DFT results

Compound	Case	Functional	Ionization potential (IP) [eV]
WS2	sheet, two layers, turned 180°, S over W	PBE+D3(BJ)	5.3